Task: estimate the r²SCAN+rVV10 result for neutral Vac_Cs in cesium indium chromium iodide Cs2InCrI6 [Fm-3m, #225] (supercell size: 40 atoms) (remark: not the ground state; doubtful: the moment doesn't fit the electron count, so bands are partly filled on this k-mesh).
Answer: net spin magnetization integrated over the cell 12.04 Bohr magnetons and largest single-site spin moment (m_max) 3.274 Bohr magnetons

Task: estimate the PBEsol result for Zn_Cu in copper manganese zirconium sulfide Cu2MnZrS4 [Fmm2, #42] (1-in-8 replacement) (remark: doubtful).
Answer: net spin magnetization integrated over the cell 0.001 Bohr magnetons and largest single-site spin moment (m_max) 3.827 Bohr magnetons

Task: estimate the LDA result for Sb substituting for Sn (next to 6 S) in Sn3PtS7Se [Cm] (1 in 6) (remark: doubtful).
Answer: net spin magnetization integrated over the cell 0.317 Bohr magnetons and largest single-site spin moment (m_max) 0.044 Bohr magnetons

Task: estimate the r²SCAN+rVV10 result for Pb_Al (site 3 of 5) in gallium aluminum antimonide Ga2Al5Sb7 [R3m, #160] (Pb doping level: 20%) (remark: doubtful: the moment doesn't fit the electron count, so bands are partly filled on this k-mesh).
Answer: net spin magnetization integrated over the cell 0.560 Bohr magnetons and largest single-site spin moment (m_max) 0.121 Bohr magnetons

Task: estimate the r2SCAN result for W_Si in K2NiF4-type Ca2SiO4 (1-in-5 replacement).
Answer: net spin magnetization integrated over the cell 2 Bohr magnetons

Q: What does PBEsol give for Ga_Pb in rubidium lead bromide Rb4PbBr6 [R-3c, #167] (1-in-4 replacement)?
A: The net spin magnetization integrated over the cell is 1 Bohr magnetons and the largest single-site spin moment (m_max) is 0.353 Bohr magnetons.

Task: estimate the r²SCAN+rVV10 result for W_Cd in wurtzite CdSe (1-in-18 replacement) (remark: doubtful).
Answer: net spin magnetization integrated over the cell 0.250 Bohr magnetons and largest single-site spin moment (m_max) 0.178 Bohr magnetons

Q: What does r2SCAN give for a vanadium-on-hafnium substitution (next to 2 S and 4 Se) in a sheet of Zr3Hf2S7Se3 (1-in-4 replacement)?
A: The net spin magnetization integrated over the cell is 1 Bohr magnetons and the largest single-site spin moment (m_max) is 1.187 Bohr magnetons.

Task: estimate the PBEsol result for Bi substituting for S in CuIn3P2S2 [P-4m2] (1 in 8) (remark: doubtful).
Answer: net spin magnetization integrated over the cell 0.407 Bohr magnetons and largest single-site spin moment (m_max) 0.071 Bohr magnetons

Task: estimate the r2SCAN result for Sn_Ga in manganese gallium germanide MnGaGe [P4/nmm, #129] (1-in-8 replacement) (remark: doubtful).
Answer: net spin magnetization integrated over the cell 25.64 Bohr magnetons

Task: estimate the revTPSS result for As_P in CrMgP2O7 [C2, #5] (As doping level: 25%).
Answer: net spin magnetization integrated over the cell 8 Bohr magnetons and largest single-site spin moment (m_max) 3.688 Bohr magnetons

Q: What does TASK give for Au substituting for Si in zinc-blende SiGe [F-43m] (12.5% Au) (remark: doubtful)?
A: The net spin magnetization integrated over the cell is 0.468 Bohr magnetons and the largest single-site spin moment (m_max) is 0.058 Bohr magnetons.